DFT results

Formula & Space group & Method & Phonon-limited resistivity at 300 K along the best direction in r2SCAN, with any correction for spin-orbit coupling [μΩ cm] \\
\hline
LiCuBe$_{6}$Al & P3m1 & r²SCAN & 12.16 \\